Simulation summary

crystal	symmetry	case	method	remark	result
NaBi	-	(110) film, about 14 Å thick ({100} on the underlying cubic axes), with Li for the outermost Na	PBEsol	doubtful	density of electronic states g(E) within roughly 0.2 eV on either side of the Fermi level 0.439 states/eV per atom
WSnTe4	Imma	-	r2SCAN+rVV10	doubtful: it includes the strain energy of another functional's geometry	E_f 0.00 eV per atom